{"compound": "CdMg₂O₃", "space_group": "P3m1, trigonal", "method": "HSE", "formation energy [eV per atom]": -2.08}
{"compound": "ZrRuCoP₂", "space_group": "I4̄m2, tetragonal", "method": "GGA-PBEsol", "formation energy [eV per atom]": -0.96}
{"compound": "Al₅PAsSb₃", "space_group": "R3m, rhombohedral", "method": "vdW-DF-cx", "remark": "doubtful: it includes the strain energy of another functional's geometry", "formation energy [eV per atom]": -0.24}
{"compound": "Y₂ScCu₂AgO₆", "space_group": "C2, monoclinic", "method": "MACE-MPA-0+D3(BJ) (machine-learned potential)", "formation energy [eV per atom]": -2.44}
{"compound": "Sn2TeS2", "space_group": "C2/m", "method": "optPBE-vdW", "formation energy [eV per atom]": -0.39}
{"compound": "Ba₂MgAl₂As₄", "space_group": "C2/m, monoclinic", "method": "LDA", "formation energy [eV per atom]": -0.85}
{"compound": "NaGeP", "space_group": "P6₃mc, hexagonal", "method": "HSE", "formation energy [eV per atom]": -0.31}
{"compound": "AgLaPtAu", "space_group": "R3m, rhombohedral", "method": "GGA-PBEsol", "formation energy [eV per atom]": -0.58}
{"compound": "Lu₆In₂O", "space_group": "Fm3̄m, cubic", "method": "HSE", "remark": "doubtful: it includes the strain energy of another functional's geometry", "formation energy [eV per atom]": -0.87}
{"compound": "MgHfN₂", "space_group": "I4̄2d, tetragonal", "method": "MS-B86bl", "formation energy [eV per atom]": -1.22}
{"compound": "TaFe₂In", "space_group": "Fm3̄m, cubic", "method": "MACE-MPA-0 (machine-learned potential)", "formation energy [eV per atom]": 0.02}
{"compound": "BaSrGa₂Si₂", "space_group": "P4mm, tetragonal", "method": "LDA", "formation energy [eV per atom]": -0.32}